formula, space group, case, functional, remark, principal component of A(¹⁷O) with the smallest absolute value [MHz], principal component of A(¹⁷O) with the second-largest magnitude [MHz], ¹⁷O A-tensor eigenvalue of largest magnitude [MHz], core contribution to the ¹⁷O Fermi contact term [MHz]
alpha-Al₂O₃, No. 167, "Au at the Al position (Au(Al)), charge 0, spin 1, about C3 symmetry, nucleus: O with 3 Al at 1.84 to 2.00 Å and 1 Au at 2.16 Å, 2.16 Å from the atom with the most spin, mean of 3 alike", hybrid DFT (HSE06), -, -21.3, -21.3, -67.0, 12.2
monoclinic ZrO₂, No. 14, "Ag at the Zr position (Ag(Zr)), charge +2, spin 1/2, about C1 symmetry, nucleus: O with 1 Ag at 2.06 Å and 3 Zr at 2.19 to 2.38 Å, 2.72 Å from the atom with the most spin", hybrid DFT (HSE06), "a lower, rearranged state exists", 1.12, -1.73, -17.2, 5.55